| compound | case | method | remark | E_des of the gaseous product [eV] |
|---|---|---|---|---|
| α-quartz SiO2(10-10) with 7.6 vicinal silanols per nm² | etch step (*O)3SiF + HF(g) + HF(g) → (*O)2SiF2 + *OH + HF(g) (HF breaking the Si-O back bond, with a second HF as the proton's relay), 1.31 nm² cell | HSE06-D3(BJ)//r²SCAN+rVV10 with a ωB97M-V cluster correction | not checked against measurements; a better way to the gas may need less; the reference surface relaxed to a lower form | 0.25 |